formula & system & functional & remark & result \\
\hline
an O vacancy in amorphous In-Ga oxide (In:Ga = 1:5) & 180-atom sample no. 6 & HISS + transition-state theory with r2SCAN prefactors & a learned potential made the glass; not checked against measurements; corrected for the glass's own relaxation & log D (base 10, D in cm²/s) at 100 °C with E$_{F}$ pinned at the CBM and trapping in the 0 charge state -42.7 \\
interstitial H in amorphous In-Ga-Zn oxide (In:Ga:Zn = 3:2:1) & 174-atom sample no. 5 & DD-PBE0 + transition-state theory with r2SCAN prefactors & a learned potential made the glass; the activation energy is too high, to judge by measurements & lg(D / cm² s⁻¹) at 100 °C for q = +1 -14.3; lg(D / cm² s⁻¹) at 200 °C for q = +1 -11.7 \\
interstitial H in amorphous In2O3 (in cells of 150 atoms) & sample #1, 150 atoms & HSE06 (relaxed in HSE06) + transition-state theory with r2SCAN prefactors & a learned potential made the glass; the activation energy is too high, to judge by measurements on In-Ga-Zn oxides & lg(D / cm² s⁻¹) at 100 °C for q = +1 -17.5; lg(D / cm² s⁻¹) at 200 °C for q = +1 -14.1; lg(D / cm² s⁻¹) at 300 °C for q = +1 -11.8; lg(D / cm² s⁻¹) at 400 °C for q = +1 -10.3 \\
H_i in a-In-Ti-O (In:Ti = 5:1) & sample #3, 155 atoms & HSE06 (relaxed in HSE06) + transition-state theory with r2SCAN prefactors & a learned potential made the glass; the activation energy is too high, to judge by measurements on In-Ga-Zn oxides & lg(D / cm² s⁻¹) at 100 °C for q = +1 -19.3; lg(D / cm² s⁻¹) at 200 °C for q = +1 -15.7; lg(D / cm² s⁻¹) at 300 °C for q = +1 -13.3; lg(D / cm² s⁻¹) at 400 °C for q = +1 -11.6 \\